Computed values

* LaO6RbTi2 in Pm-3m, No. 221: r2SCAN+rVV10 calculated band gap 2.44 eV
* MgV2O6·2H2O in C2/m, No. 12: r2SCAN+rVV10 calculated band gap 3.16 eV
* Eu2O24Sr21 in P2/m, No. 10: hybrid DFT (HSE06) calculated band gap 3.36 eV
* C6Hf5O2Ta2 in R-3m, No. 166: DFT (r2SCAN) calculated band gap 0.00 eV
* BaF20Nb6Sr2 in Cc, No. 9: DD-r2SCANH with spin-orbit coupling calculated band gap 3.56 eV
* F20H7LiN4Sc8 in P1, No. 1: DFT (r2SCAN) calculated band gap 3.35 eV
* B2BeO6Sn in R-3, No. 148: hybrid DFT (HSE06) calculated band gap 5.81 eV
* Ag3BBe6O9 in P-62m, No. 189: hybrid DFT (HSE06) calculated band gap 3.18 eV